Compound & Space group & Theory & Result \\
\hline
Ag₄SnBr₆ & Cm & r2SCAN+rVV10 & occupied Br 4p band centre relative to the VBM -3.52 eV \\
GaSiTe & R3̄m & r2SCAN+rVV10 & occupied Te 5s band centre relative to the VBM -11.52 eV; number of electrons in occupied 5p states per Te atom 4.2; occupied Te 5p band centre relative to the VBM -3.16 eV \\
K2Sn2S5 & C2/c & r2SCAN+rVV10 & occupied S 3p band centre relative to the VBM -1.74 eV \\
BaLa₂FeS₅ & I4/mcm & r²SCAN & occupied Fe 3d band centre relative to the VBM -3.74 eV; number of electrons in occupied 3p states per S atom 4.8; occupied S 3p band centre relative to the VBM -3.38 eV \\
CsAcMgTe₃ & P2₁/m & r2SCAN+rVV10 & occupied Te 5s band centre relative to the VBM -9.71 eV; number of electrons in occupied 5p states per Te atom 4.9; occupied Te 5p band centre relative to the VBM -1.19 eV \\
Cs₂NpBr₆ & Fm3̄m & r2SCAN+U & occupied Br 4p band centre relative to the VBM -1.15 eV \\
BeGeAs₂ & I4̄2d & r²SCAN & occupied As 4p band centre relative to the VBM -3.28 eV \\
CsLiCeSe₃ & P2₁/m & r2SCAN+rVV10 & occupied Se 4p band centre relative to the VBM -1.17 eV \\
BaGdI₄ & C2/c & r2SCAN+rVV10 & occupied I 5p band centre relative to the VBM -4.69 eV \\
RbLiTeI₆ & P312 & r2SCAN+rVV10 & occupied I 5p band centre relative to the VBM -1.00 eV \\
Ag3TeS3Br & R3m & r2SCAN+rVV10 & occupied S 3p band centre relative to the VBM -3.18 eV; number of electrons in occupied 4p states per Br atom 5.6; occupied Br 4p band centre relative to the VBM -2.14 eV \\
RbTlCoBr₄ & P2₁/m & r2SCAN+U+rVV10 & occupied Co 3d band centre relative to the VBM -3.06 eV; number of electrons in occupied 4p states per Br atom 5.5; occupied Br 4p band centre relative to the VBM -1.41 eV \\